First-principles data

Compound & Symmetry & Theory & Density [g/cm³] & Energy above competing phases [meV/atom] & Cohesive energy [eV/atom] \\
\hline
GaCrSe3 & Pnma & DFT-r2SCAN & 4.94 & -26 & 3.58 \\